The (011) surface of Mo2CoB2 [Immm] (no spin) was studied in r2SCAN meta-GGA, where its E_surf equals 3.77 J m-2.
Within r2SCAN meta-GGA, the (110) surface of MgBeSe2 [Pna2_1, No. 33] is found to have an E_vac − E_VBM of 6.63 eV.
Within r2SCAN meta-GGA, V3GaC [Cmcm, No. 63] is found to have a volume of 12.0 Å^3/atom.
MgBe2Te3 [Cc, No. 9] was studied in r2SCAN meta-GGA, where its theoretical E_gap equals 2.47 eV.